Crystal & Space group & Case & Method & Remark & Volume [Å³/atom] \\
\hline
W2MoSe4Te2 & P3m1 & +0.75% biaxial strain in the (0001) plane & SevenNet-0+D3(BJ) (machine-learned potential) & - & 22.1 \\
rhombohedral CrRbSe$_2$ & R$\bar{3}$m, No. 166 & parallel magnetic moments & r2SCAN & - & 24.8 \\
tetragonal Al$_4$Cr & I4/m, No. 87 & AFM stacking of FM (110) layers & PBEsol & - & 14.3 \\
KLaHf2O6 & P4/mmm & - & revTPSS & - & 13.8 \\
orthorhombic Co$_5$RhMo$_2$ & Amm2, No. 38 & - & PBEsol & - & 11.6 \\
BaFeCoO6 & P312 & at 1.5 GPa & CHGNet 0.3.0 (machine-learned potential) & - & 13.6 \\
orthorhombic GaPt$_2$Hg$_2$ & Immm, No. 71 & - & PBEsol & - & 18.4 \\
tetragonal Sn$_2$Pb$_3$Se$_5$ & I4/mmm, No. 139 & +1% biaxial strain parallel to (001) & PBEsol & - & 28.0 \\
Ca5MgSe6 & P-62m & - & PBEsol & - & 30.0 \\
monoclinic Cu$_{11}$Al & C2/m, No. 12 & - & HSE06 & - & 12.2 \\
monoclinic MnCa$_2$SbO$_6$ & C2/m, No. 12 & - & PET-OMat-S+D3(BJ) (machine-learned potential) & not the ground state & 12.0 \\
monoclinic ZnPb$_4$SeTe$_4$ & Cm, No. 8 & - & r2SCAN & - & 34.0 \\